First-principles data

post-reactive complex for Al(CH₃)₂Cl + Al(C₂H₅)₃ → Al(C₂H₅)(CH₃)Cl + Al(C₂H₅)₂(CH₃) (ligand exchange, gas phase), S = 0 / ωB97X-D3(BJ) / Al–C bond length (longer bond formed by the reaction) 2.12 angstrom / Mayer bond order (MBO) of the longer Al–C bond made in the reaction 0.62
gas-phase conversion of Al(C₂H₅)₃ to Al(C₂H₅)₂(CH₃O) via protonolysis by CH₃OH with release of C₂H₆ / ωB97X-D3(BJ) / Al–C interatomic distance for the bond that reacts in the first reactant 1.96 angstrom / Mayer bond index for the Al-C bond that reacts in the first reactant 1.03 / Hirshfeld atomic charge on aluminum in reactant 1 0.57 e / reacting H-O bond distance in reactant 2 0.96 angstrom / Mayer bond order of the second reactant's reacting hydrogen–oxygen bond 0.98
gaseous AlMe2(SH)⁻, doublet, anion of: dimethyl(sulfanyl)aluminium / ωB97X-D3(BJ) / r(Al-C) (center to ligand) 2.008 angstrom / Al-S internuclear distance 2.315 angstrom / C–Al–C angle 113 ° / smallest ∠(C–Al–S) 104 ° / ∠(C–Al–S)_max 109 °
AlCl₃ + Al(C₂H₅)₃ → Al(C₂H₅)Cl₂ + Al(C₂H₅)₂Cl (gas-phase ligand exchange) / ωB97X-D3(BJ) / Al-C bond length in the first product (bond formed by the reaction) 1.93 angstrom / Al–C Mayer bond order in the first product (new bond) 1.09 / Al Hirshfeld charge (first product) 0.55 e / d(Al–Cl) of the new bond in the second product 2.11 angstrom / MBO of the newly formed Al–Cl bond in product 2 1.14 / Hirshfeld (stockholder) charge on the second product's Al atom 0.56 e
gaseous AlMe2(acac), name: (acetylacetonato)dimethylaluminium / ωB97X-D3(BJ) / r(Al-C) (center to ligand) 1.955 angstrom / r(Al-O) (center to ligand) 1.850 angstrom / C–Al–C angle 122 ° / θ(C–Al–O) 109 ° / O–Al–O angle 94 °
intermediate formed when Ga(C₂H₅)₃ undergoes gas-phase ligand exchange with AlH₃ to yield GaH(C₂H₅)₂ and AlH₂(C₂H₅), singlet spin state, old bonds retained alongside the new / ωB97X-D3(BJ) / r_Al–C (bond formed during the reaction) 2.12 angstrom / Mayer bond order (MBO) of the Al–C bond created during the reaction 0.62
gas-phase reaction Al(CH3)3 + cyclo[OSiH2OSiH2OSiH2OSiH2] → Al(OSiH2OSiH2OSiH2OSiH2CH3)(CH3)2, second reactant: a molecular model of a siloxane ring of four Si; surface modeled: silica / ωB97X-D3(BJ) / Al–C interatomic distance for the bond that reacts in the first reactant 1.96 angstrom / Mayer bond index for the Al-C bond that reacts in the first reactant 1.05 / Hirshfeld atomic charge on aluminum in reactant 1 0.59 e / reacting Si-O bond distance in reactant 2 1.63 angstrom / Mayer bond order of the second reactant's reacting silicon–oxygen bond 1.12 / second reactant's Hirshfeld charge on the reaction-site silicon atom 0.5 e
gaseous AlMe2(NCO), name: (isocyanato)dimethylaluminium / ωB97X-D3(BJ) / r(Al-C) (center to ligand) 1.942 angstrom / Al-N internuclear distance 1.788 angstrom / C–Al–C angle 127 ° / θ(C–Al–N) 116 °
gas-phase ligand exchange Pt(MeCp)(CH3)3 + AlH3 → PtH(CH3)3 + AlH2(MeCp) / ωB97X-D3(BJ) / d(Al–C) of the new bond in the second product 2.22 angstrom / MBO of the newly formed Al–C bond in product 2 1.86 / Hirshfeld (stockholder) charge on the second product's Al atom 0.39 e
the reactant complex of the gas-phase ligand exchange AlH(CH3)2 + AlI3 → AlH(CH3)I + Al(CH3)I2, singlet / ωB97X-D3(BJ) / r_Al–C (bond formed during the reaction) 4.01 angstrom / Mayer bond order (MBO) of the Al–C bond created during the reaction 0.00
gaseous AlMe(SMe)⁺, singlet, cation of: (methanethiolato)(methyl)aluminium / ωB97X-D3(BJ) / r(Al-C) (center to ligand) 1.906 angstrom / Al-S internuclear distance 2.096 angstrom / θ(C–Al–S) 178 °
gaseous AlMe2Cl(py), py: pyridine / PBE0-D3(BJ) / R(Al-C), central atom-ligand 1.963 angstrom / R(Al-Cl), central atom-ligand 2.168 angstrom / R(Al-N), central atom-ligand 2.036 angstrom / IAO net atomic charge on the central aluminum atom 1.04 e / atoms-in-molecules (AIM) charge of the central Al atom 2.37 e
insertion channel of the gas-phase SiCl₂ + Al(CH₃)₂Cl reaction leading to Al(SiCl₂CH₃)(CH₃)Cl / ωB97X-D3(BJ) / Al–C distance in the product (broken bond) 3.71 angstrom / Mayer bond order (MBO) of the cleaved Al–C bond in the product 0.00 / Al-Si distance in the product (new bond) 2.42 angstrom / Al–Si Mayer bond order in the product (new bond) 0.84 / Si-C distance in the product (new bond) 1.85 angstrom / Si–C Mayer bond order in the product (new bond) 1.16
intermediate of the gas-phase ligand exchange Rh(cod)Cp + Al(CH3)3 → Rh(CH3)(cod) + Al(CH3)2Cp, singlet, with both the old and the new bonds; cod: 1,5-cyclooctadiene / ωB97X-D3(BJ) / r_Al–C (bond formed during the reaction) 2.16 angstrom / Mayer bond order (MBO) of the Al–C bond created during the reaction 0.73
AlH(CH₃)₂ + AlI₃ → AlH(CH₃)I + Al(CH₃)I₂ (gas-phase ligand exchange) / ωB97X-D3(BJ) / Al–C interatomic distance for the bond that reacts in the first reactant 1.95 angstrom / Mayer bond index for the Al-C bond that reacts in the first reactant 1.06 / Hirshfeld atomic charge on aluminum in reactant 1 0.55 e / reacting Al-I bond distance in reactant 2 2.43 angstrom / Mayer bond order of the second reactant's reacting aluminum–iodine bond 1.29 / charge on the aluminum centre in the second reactant by Hirshfeld partitioning 0.35 e
the transition state of the gas-phase reaction Al(CH3CH(CH3)O)(CH3)2 + cyclo[OSiH2OSiH2] → Al(OSiH2OSiH2CH3)(CH3CH(CH3)O)(CH3), singlet path; second reactant: a molecular model of a siloxane ring of two Si; surface modeled: silica / ωB97X-D3(BJ) / d(Al–C) of the breaking bond 2.21 angstrom / Mayer bond index of the breaking Al···C bond 0.42 / d(Si–O) of the breaking bond 1.91 angstrom / Mayer bond index of the breaking Si···O bond 0.56 / bond-forming Al···O distance 1.78 angstrom / MBO of the forming Al–O bond 0.75